DFT results

revTPSS run on tetragonal B2 Co2 La1 (space group I4/mmm), +1.6% (001) biaxial strain finished: density of states within about 0.2 eV of the Fermi level = 0.446 states/eV per atom
PBE run on cubic Cu1 Ru2 (space group Fm-3m), same cell size and shape as Al2Cu finished: density of states within about 0.2 eV of the Fermi level = 1.652 states/eV per atom, mean Fermi velocity = 3.236 10⁵ m/s, elastic constant C11 = 105.5 GPa, elastic constant C12 = 155.2 GPa, elastic constant C44 = -1201 GPa
LDA run on tetragonal C1 Ge1 Pb1 Sn1 (space group P-4m2), -2.4% (001) biaxial strain (remark: doubtful) finished: density of states within about 0.2 eV of the Fermi level = 0.226 states/eV per atom
PBE run on monoclinic O6 Ru1 Sr2 Zr1 (space group C2/m), [100] axis strained by +1.5%, remaining dimensions unchanged finished: density of states within about 0.2 eV of the Fermi level = 0.274 states/eV per atom, spin polarisation near the Fermi level = -98.43 %, largest spin moment on one atom = 1.349 μB, energy relative to the unstrained cell = 2.406 meV/atom, uniaxial stress, positive in tension = 3.723 GPa
PBE run on cubic Al2 Cd1 Pd1 (space group Fm-3m) finished: density of states within about 0.2 eV of the Fermi level = 0.576 states/eV per atom, mean Fermi velocity = 7.140 10⁵ m/s
r2SCAN run on monoclinic C1 Cr1 N3 Ti3 (space group Cm), uniaxial [001] strain of -3% finished: density of states within about 0.2 eV of the Fermi level = 0.281 states/eV per atom, spin polarisation near the Fermi level = -33.06 %, largest spin moment on one atom = 2.029 μB, energy relative to the unstrained cell = 13.24 meV/atom, uniaxial stress, positive in tension = -15.11 GPa
PBE run on trigonal Al6 Co1 Ni1 Ru1 (space group P3m1), same cell size and shape as RuCoNiSi6 finished: density of states within about 0.2 eV of the Fermi level = 0.464 states/eV per atom
LDA run on NiCdO4 (space group Amm2) finished: density of states within about 0.2 eV of the Fermi level = 0.510 states/eV per atom, largest spin moment on one atom = 0.001 μB
LDA run on trigonal C3 Hf2 Ta1 (space group P-3m1) finished: density of states within about 0.2 eV of the Fermi level = 0.237 states/eV per atom
LDA run on trigonal Hf2 S5 Te1 Zr1 (space group P3m1), +0.8% (0001) biaxial strain finished: density of states within about 0.2 eV of the Fermi level = 0.153 states/eV per atom
PBE run on tetragonal C1 N1 Nb1 Ta1 (space group P4/mmm), [001] axis strained by +4.5%, remaining dimensions unchanged finished: density of states within about 0.2 eV of the Fermi level = 0.410 states/eV per atom, mean Fermi velocity = 7.921 10⁵ m/s, energy relative to the unstrained cell = 37.97 meV/atom, uniaxial stress, positive in tension = 23.02 GPa
PBEsol run on cubic Fe3 Ga1 N1 (space group Pm-3m) finished: density of states within about 0.2 eV of the Fermi level = 1.077 states/eV per atom, Poisson's ratio (Hill average) = 0.268, longitudinal speed of sound in a polycrystal = 7.581 km/s, transverse speed of sound in a polycrystal = 4.266 km/s, elastic Debye temperature = 656.1 K
r2SCAN run on cubic Cu2 Ni1 Sn1 (space group F-43m), at 15 gigapascals finished: density of states within about 0.2 eV of the Fermi level = 0.335 states/eV per atom, mean Fermi velocity = 9.447 10⁵ m/s
PBEsol run on tetragonal As1 Li2 P1 Pb1 (space group P4mm) finished: density of states within about 0.2 eV of the Fermi level = 0.408 states/eV per atom
rVV10 run on monoclinic As1 B3 (space group Cm) finished: density of states within about 0.2 eV of the Fermi level = 0.281 states/eV per atom, mean Fermi velocity = 5.292 10⁵ m/s
PBEsol run on PdCuAl2 (space group P-3m1) finished: density of states within about 0.2 eV of the Fermi level = 0.442 states/eV per atom, mean Fermi velocity = 8.466 10⁵ m/s
r2SCAN run on Pt3IrSi4 (space group Pm) finished: density of states within about 0.2 eV of the Fermi level = 0.226 states/eV per atom
r2SCAN run on tetragonal C2 Ca3 Cd2 Hf3 (space group P-4m2), +3% (001) biaxial strain (remark: doubtful: the average over energy may be far from the value at the Fermi level itself, and can even change the other way) finished: density of states within about 0.2 eV of the Fermi level = 0.729 states/eV per atom
PBE+D3(BJ) run on monoclinic Ag1 Al5 Cu4 (space group C2/m), uniaxial [010] strain of +2.4% finished: density of states within about 0.2 eV of the Fermi level = 0.216 states/eV per atom, energy relative to the unstrained cell = 4.075 meV/atom, uniaxial stress, positive in tension = 3.913 GPa
PBE run on trigonal platinum dibismuthide (space group P31m), +1.2% (0001) biaxial strain finished: density of states within about 0.2 eV of the Fermi level = 0.445 states/eV per atom, mean in-plane stress, positive in tension = 1.079 GPa
rSCAN run on NaCl-type scandium monocarbide finished: density of states within about 0.2 eV of the Fermi level = 0.669 states/eV per atom, mean Fermi velocity = 5.971 10⁵ m/s
PBEsol run on orthorhombic ordered Hf0.5Ti0.5Si2 (space group Amm2), uniaxial [100] strain of +2% finished: density of states within about 0.2 eV of the Fermi level = 0.241 states/eV per atom, energy relative to the unstrained cell = 4.496 meV/atom, uniaxial stress, positive in tension = 4.890 GPa
PBEsol run on MnAs (space group P63/mmc) finished: density of states within about 0.2 eV of the Fermi level = 0.725 states/eV per atom, mean Fermi velocity = 3.298 10⁵ m/s, spin polarisation near the Fermi level = -16.13 %, largest spin moment on one atom = 2.507 μB [expt.: ordered moment = 3.4 μB (NiAs type, for Mn)]
r2SCAN run on tetragonal C2 Ta1 W1 (space group P4/mmm), +3.6% (100) biaxial strain, out-of-plane dimension fixed finished: density of states within about 0.2 eV of the Fermi level = 0.439 states/eV per atom, mean Fermi velocity = 7.698 10⁵ m/s, mean in-plane stress, positive in tension = 25.29 GPa